Calculated properties

crystal; space group; case; measured; method; result
InMgPd₂; Fm3̄m, no. 225; -; -; r2SCAN meta-GGA; "density 8.809 g/cm³; mean distance to the nearest neighbour 2.783 Å; lattice constant a 6.426 Å; mean distance from the Mg site to its 8 nearest neighbours 2.783 Å"
AsB₃N₂; P3m1, no. 156; -; -; r2SCAN meta-GGA; "density 4.510 g/cm³; mean distance to the nearest neighbour 1.634 Å; lattice constant a 2.849 Å; lattice constant c 7.089 Å; mean distance from the As site to its 4 nearest neighbours 1.934 Å"
CsTe₂Y; P3̄m1, no. 164; -; -; r2SCAN meta-GGA; "density 4.923 g/cm³; mean distance to the nearest neighbour 3.304 Å; lattice constant a 4.521 Å; lattice constant c 9.088 Å; mean distance from the Cs site to its 6 nearest neighbours 3.851 Å"
Sb3AlN3As; Pm; -; -; DFT (PBEsol); "density 5.816 g/cm³; mean distance to the nearest neighbour 2.075 Å; lattice constant a 5.483 Å; lattice constant b 3.171 Å; lattice constant c 8.596 Å; β of the conventional cell 103.5 °"
ZnSnO₃ (zinc metastannate); Amm2, no. 38; -; -; HSE06 hybrid DFT; "density 4.583 g/cm³; mean distance to the nearest neighbour 1.961 Å; lattice constant a 3.209 Å; lattice constant b 5.873 Å; lattice constant c 8.924 Å; mean distance from the Sn site to its 4 nearest neighbours 1.947 Å"
Ge₂HfPt₄Y; P6̄m2, no. 187; -; -; r2SCAN meta-GGA; "density 13.89 g/cm³; mean distance to the nearest neighbour 2.666 Å; lattice constant a 4.308 Å; lattice constant c 8.871 Å; mean distance from the Ge site to its 6 nearest neighbours 2.601 Å"
Al₂InLi₃Te₆; I4̄, no. 82; -; -; r2SCAN meta-GGA; "density 4.232 g/cm³; mean distance to the nearest neighbour 2.679 Å; lattice constant a 6.425 Å; lattice constant c 36.32 Å; mean distance from the Te site to its 4 nearest neighbours 2.731 Å"
Ag5In; P4/mmm; -; -; r2SCAN meta-GGA; "density 9.923 g/cm³; mean distance to the nearest neighbour 2.867 Å; lattice constant a 3.438 Å; lattice constant c 9.264 Å; mean distance from the Ag site to its 10 nearest neighbours 2.911 Å"
GdInPd₂; Fm3̄m, no. 225; under biaxial strain of -1% in the (001) plane; -; DFT (PBEsol); "density 10.63 g/cm³; mean distance to the nearest neighbour 2.909 Å; shortest distance from In to its first shell of neighbours 2.909 Å; longest distance from In to its first shell of neighbours 2.909 Å; strain normal to the (001) plane 1.421 %"
HfWSn; I4/mmm; -; -; r2SCAN meta-GGA; "density 13.20 g/cm³; mean distance to the nearest neighbour 2.891 Å; lattice constant a 4.110 Å; lattice constant c 14.33 Å; mean distance from the W site to its 12 nearest neighbours 2.927 Å"
CdO (cadmium oxide); P6₃mc, no. 186; -; CdO (rock-salt, Fm-3m): density 8.15 g/cm³; r2SCAN meta-GGA; "density 6.537 g/cm³; mean distance to the nearest neighbour 2.195 Å; lattice constant a 3.594 Å; lattice constant c 29.15 Å; mean distance from the Cd site to its 4 nearest neighbours 2.196 Å"
MgTe (magnesium telluride); Fm3̄m, no. 225; under biaxial strain of +1% in the (001) plane; unstrained MgTe (wurtzite, P63mc): density 3.85 g/cm³; r2SCAN meta-GGA; "density 4.737 g/cm³; mean distance to the nearest neighbour 2.955 Å; shortest distance from Mg to its first shell of neighbours 2.955 Å; longest distance from Mg to its first shell of neighbours 3.002 Å; strain normal to the (001) plane -0.576 %"
AgPdTi₂; Fm3̄m, no. 225; -; -; r2SCAN meta-GGA; "density 7.720 g/cm³; mean distance to the nearest neighbour 2.787 Å; lattice constant a 6.437 Å; mean distance from the Ti site to its 8 nearest neighbours 2.787 Å"
CdPbS₂; P3m1, no. 156; -; -; r²SCAN+rVV10; "density 6.355 g/cm³; mean distance to the nearest neighbour 2.638 Å; lattice constant a 3.996 Å; lattice constant c 14.50 Å; mean distance from the S site to its first shell of neighbours 2.725 Å"
CdSe₃Sn₂; P3̄m1, no. 164; -; -; r2SCAN meta-GGA; "density 6.264 g/cm³; mean distance to the nearest neighbour 2.938 Å; lattice constant a 4.200 Å; lattice constant c 10.18 Å; mean distance from the Cd site to its 6 nearest neighbours 2.881 Å"
MgCd2ZnTe4; Pmm2; -; -; HSE06 hybrid DFT; "density 5.145 g/cm³; mean distance to the nearest neighbour 2.743 Å; lattice constant a 4.541 Å; lattice constant b 9.111 Å; lattice constant c 6.435 Å; mean distance from Cd to its 4 nearest neighbours 2.833 Å"